AM05 gives RbKZnSe [F-43m, #216] a conduction-band effective mass of 0.43 m₀.